At the RPBE//rev-vdW-DF2 level, dissociation of adsorbed HCHO into adsorbed HCO and an adsorbed H atom on Si-terminated MnP-type RhSi(011) (axes b < a < c) (remark: not checked against measurements) shows a reaction energy relative to isolated adsorbed species, without coadsorbate interactions of 0.39 eV.

At the r2SCAN-D4//ωB97X-D3(BJ) level, the reaction CuBr2(g) + e⁻ → CuBr⁺(g) + Br(g) + 2e⁻ (remark: not checked against measurements; the double hybrid and the other functionals disagree) shows a 0 K thermochemical threshold energy of 12.19 eV.

At the LDA level, Hf-site co-substituted SrHfO3 perovskite (1 Ga + 1 Nb, 8-f.u. cell) (most stable configuration found, fully relaxed, P-1 symmetry, pseudocubic a ≤ b ≤ c) (remark: the same calculation in r2SCAN+rVV10 missed its lab check) shows a soft-mode frequency along the a axis of 184 cm⁻¹, a polar soft-mode frequency ω_SM along b of 184 cm⁻¹, a soft-mode frequency along the c axis of 82 cm⁻¹, a soft-mode fraction of the ionic dielectric constant along a of 0.10, a soft-mode fraction of the ionic dielectric constant along b of 0.15 and a fraction of the c-axis ionic permittivity due to the soft mode of 0.10.

At the r²SCAN level, C15 Al2Ca [Fd-3m, #227] (remark: not checked against measurements) shows a λ_ep of 0.338, a λ_tr of 0.331 and a logarithmically averaged phonon energy ħω_log of 24.6 meV.